Simulation summary

AsTe2Tl (R3m), neutral interstitial copper atom, pure-element reservoirs, 28-atom supercell
functional: WC
remark: doubtful: it includes the strain energy of another functional's geometry
formation energy: 0.4 eV

TiSiC2 (P-4m2), neutral Ti-on-Si antisite, 32-atom cell, from the pure elements
functional: SCAN+rVV10
remark: doubtful: it includes the strain energy of another functional's geometry
formation energy: 0.2 eV